{"compound": "UAl2Si", "space_group": "P4/mmm", "method": "r2SCAN meta-GGA", "optical reflectivity R at 450 nm [%]": 53, "optical reflectivity R at 550 nm [%]": 58, "optical reflectivity R at 633 nm [%]": 57, "optical reflectivity R at 650 nm [%]": 59}